Formula; Space group; System; Theory; Remark; Fluorine donor binding energy [eV]; Depth of the deepest energy level introduced by fluorine [eV]
Ca3GeO; Pnma; F on O's site; a hydrogen-like model (on r²SCAN's band mass); a hydrogen-like estimate; 0.00; 0.00